NaBe4As3 (P4/mmm) | HSE06 | electron band mass 0.40 mₑ
CaSn2Te3 (P-3m1), +1% biaxial strain in the (0001) plane | GLLB-SC | electron band mass 0.20 mₑ
Pb2SnMgTe4 (C2/m) | PBEsol | electron band mass 0.19 mₑ
Al3As2CuS2 (P-4m2) | PBEsol | electron band mass 0.20 mₑ
C5H4N2O2 (P21/m) | rVV10 (remark: doubtful) | electron band mass 2.95 mₑ
Ge2O3Zn (P21/m) | r2SCAN+rVV10 (remark: doubtful) | electron band mass 1.75 mₑ
As2BrCa4H (R-3m) | SCAN | electron band mass 0.62 mₑ
BrInSe (P21/m) | rev-vdW-DF2 | electron band mass 0.17 mₑ
Cl8CsF4K3 (I4/mmm) | PBEsol | electron band mass 0.49 mₑ
S2Sn (Fd-3m), at 1 GPa | LDA | electron band mass 0.41 mₑ
K2NiF4-type Ca2GeO4 (I4/mmm), +1.5% biaxial strain in the (100) plane | SCAN | electron band mass 0.42 mₑ
Ag3F7Sn (R3m) | PBEsol | electron band mass 0.44 mₑ
Ba3La4O9 (R3) | PBEsol | electron band mass 0.56 mₑ
Cs2InH4F (P4/mmm) | r2SCAN+D3(BJ) | electron band mass 0.48 mₑ
ordered MgSb0.5As1.5 (Cmc21), at 0.5 GPa | PBEsol | electron band mass 0.35 mₑ
PbS (Cmcm), at 8 GPa | rev-vdW-DF2 | electron band mass 0.14 mₑ; vs measured: PbS (Fm-3m) at ambient pressure: electron mass 0.1 m_e